adsorbate-free Mo(110), surface Mo atom (bonded to 10 Mo, and to I of the adsorbate; level with the adsorbate-free surface's top heavy atom; one of 8 alike) beside reacted TiI4 (split into I3Ti (on Mo) and I (on Mo)), adsorption density 0.89 nm⁻² by r²SCAN+rVV10 (remark: other products may be lower) => minimum Mo–Mo bond length 2.63 Å, Mo-Mo bond length (max) 3.17 Å, Mo(surface)-I(adsorbate) bond distance 3.12 Å